GGA-PBEsol run on FePd in R-3m finished: density of states within about 0.4 eV of the Fermi energy = 0.922 states/eV per atom, DOS spin polarization near EF = -62.20 %, maximum local spin moment = 2.832 Bohr magnetons; vs measured: FePd (CuAu (L1_0) type, ordered, P4/mmm): ordered moment = 2.9 μB (for Fe, extrapolated to 0 K, neutron diffraction and magnetization)
r²SCAN run on Ti₄Co₇Ge₆ in Im-3m finished: density of states within about 0.4 eV of the Fermi energy = 0.540 states/eV per atom